Simulation summary

## hexagonal Cr2Mn3Ni9P7 (P-6)
DFT-r2SCAN results
mean atomic volume: 11.5 Å3/atom

## K2NiF4-type F4MgRb2
PBE0 results
computed energy band gap: 9.23 eV

## monoclinic BCaKO3 (C2/c)
DFT-HSE06 results
computed Eg^dir: 5.24 eV

## Ba2SrCl6 (Immm)
DFT-r2SCAN results
ρ_calc: 3.37 g/cc
decomposition energy ΔEd (compound minus competing phases): 6 meV per atom
E_coh per atom: 4.43 eV per atom

## CsCu3S2 (P-3m1)
DFT-r2SCAN results
ρ_calc: 3.93 g/cc
decomposition energy ΔEd (compound minus competing phases): -36 meV per atom
E_coh per atom: 3.67 eV per atom

## monoclinic B4Mn3Mo (Pm)
DFT-r2SCAN results
maximum on-site magnetic moment: 2.61 Bohr magnetons
spontaneous magnetization: 1.20 T
abs((N_↑ − N_↓)/(N_↑ + N_↓)) at EF: 30 %
energy advantage of parallel spin alignment over the best alternative arrangement: 53 meV per magnetic atom

## cubic Ac2MnNiO6 (Fm-3m)
PBE+U results
mean atomic volume: 12.4 Å3/atom

## monoclinic As2Ni5O12 (C2)
r2SCAN+U results
ρ_calc: 5.22 g/cc